{"formula": "MgZnBi", "sg": "No. 12", "case": "freestanding sheet, 1L", "xc": "r2SCAN+D3(BJ)", "remark": "doubtful", "work function φ [eV]": 4.11}
{"formula": "ScRu2CP", "sg": "No. 63", "xc": "PET-OMat-S (machine-learned potential)", "isotropic shear modulus μ (Hill approximation) [GPa]": 58.89, "polycrystalline Young's modulus (Hill) [GPa]": 159.8, "frequency of the highest optical mode at Γ in the computed cell [cm-1]": 922.1, "ν (Hill average)": 0.357, "polycrystalline longitudinal elastic wave velocity vl [km s⁻¹]": 6.178, "polycrystalline transverse sound velocity [km s⁻¹]": 2.915}
{"formula": "Cs2MoF6", "sg": "No. 164", "case": "neutral hydrogen interstitial defect, supercell size: 27 atoms", "xc": "SCAN+rVV10", "net spin magnetisation per cell [μ_B]": 7, "largest local spin magnetic moment μ_spin [μ_B]": 2.112}
{"formula": "Sr2Au2Bi", "case": "slab cut parallel to the (110) plane, approximately 14 Å thick, indexed in the ordered unit cell, with Ba on the outermost Sr sites", "xc": "HSE", "calculated band-gap energy [eV]": 0.00}
{"formula": "antifluorite Li6CoO4", "case": "sulfur substitutional on oxygen, substitution level 1/16", "xc": "GGA-PBEsol", "net spin magnetisation per cell [μ_B]": 12, "largest local spin magnetic moment μ_spin [μ_B]": 2.341}
{"formula": "D03 Fe3Ge(110) surface", "case": "8.0 Å slab", "xc": "GGA-PBEsol", "surface energy γ [J m⁻²]": 2.20}
{"formula": "La3Ti2N6(101) surface", "sg": "No. 139", "case": "7.7 Å slab", "xc": "DFT-LDA", "average DOS within approximately ±0.2 eV of the Fermi level [states/eV per atom]": 0.291}
{"formula": "Y2HfIr3", "sg": "P4/mmm", "xc": "GGA-PBEsol", "average DOS within approximately ±0.4 eV of the Fermi level [states/eV per atom]": 0.525}
{"formula": "ZrRh5P", "sg": "No. 123", "case": "neutral hydrogen interstitial defect, 28-site supercell, all Δμ = 0 relative to the elemental phases", "xc": "r2SCAN+SOC", "ΔEf [eV]": -0.21}
{"formula": "D03 Fe3Ga", "sg": "No. 225", "case": "tungsten substitutional on iron (next to 4 Fe and 4 Ga), substitution level 1/24", "xc": "PBEsol+DMFT", "largest persistent d-electron local moment in the paramagnet [μ_B]": 2.290, "highest instantaneous on-site magnetic moment of the d electrons [μ_B]": 2.584}
{"formula": "Pt2Ni8Ga(001) surface", "sg": "No. 12", "case": "10.9 Å slab", "xc": "HSE", "average DOS within approximately ±0.2 eV of the Fermi level [states/eV per atom]": 0.292, "spin polarisation of the electronic states near the Fermi level [%]": -17.37, "largest local spin magnetic moment μ_spin [μ_B]": 0.964}
{"formula": "PtAgCu5Al", "sg": "R3m", "xc": "HSE", "average DOS within approximately ±0.2 eV of the Fermi level [states/eV per atom]": 0.272}
{"formula": "LiNbO3-type ZnTiO3", "sg": "R3c", "case": "Na substituting for Zn, 1 in 8", "xc": "r²SCAN", "substitution energy [eV]": 1.41}
{"formula": "MgAu14Cu", "sg": "No. 123", "case": "silver substitutional on gold (site 4 of 5), substitution level 1/28", "xc": "vdW-DF2", "remark": "doubtful: it includes the strain energy of another functional's geometry", "substitution energy [eV]": -0.04}
{"formula": "MgPd4Zn2Ga", "sg": "No. 123", "case": "neutral palladium vacancy defect, 32-site supercell, all Δμ = 0 relative to the elemental phases", "xc": "GGA-PBEsol", "ΔEf [eV]": 1.78}
{"formula": "InGaS2", "sg": "No. 186", "xc": "rev-vdW-DF2", "formation enthalpy [eV per atom]": -0.64}